{"compound": "Pd12InSn3", "space_group": "P4/mmm", "method": "r²SCAN", "zz component of the In electric-field-gradient tensor in its principal axis system [×10²¹ V/m²]": 0.79, "η of the EFG at In": 0.00, "unsigned quadrupole coupling constant (QCC) of In [MHz]": 14.8, "highest nuclear quadrupole resonance frequency of indium [MHz]": 2.47}
{"compound": "Cs2NaFeH6", "space_group": "P-3m1", "method": "r²SCAN", "zz component of the Cs electric-field-gradient tensor in its principal axis system [×10²¹ V/m²]": 10.0, "η of the EFG at Cs": 0.09, "unsigned quadrupole coupling constant (QCC) of Cs [MHz]": 0.831, "highest nuclear quadrupole resonance frequency of cesium [MHz]": 0.178, "zz component of the Na electric-field-gradient tensor in its principal axis system [×10²¹ V/m²]": -3.53, "η of the EFG at Na": 0.03}
{"compound": "SrBi3Ru4O14", "space_group": "C2, #5", "method": "r²SCAN", "zz component of the Sr electric-field-gradient tensor in its principal axis system [×10²¹ V/m²]": -11.0, "η of the EFG at Sr": 0.25, "unsigned quadrupole coupling constant (QCC) of Sr [MHz]": 81.3, "highest nuclear quadrupole resonance frequency of strontium [MHz]": 13.5}
{"compound": "ScPd6Sn2", "space_group": "C2/m", "method": "r²SCAN", "zz component of the Sc electric-field-gradient tensor in its principal axis system [×10²¹ V/m²]": 1.86, "η of the EFG at Sc": 0.28, "unsigned quadrupole coupling constant (QCC) of Sc [MHz]": 9.87, "highest nuclear quadrupole resonance frequency of scandium [MHz]": 2.10, "zz component of the Sn electric-field-gradient tensor in its principal axis system [×10²¹ V/m²]": -4.31, "η of the EFG at Sn": 0.16}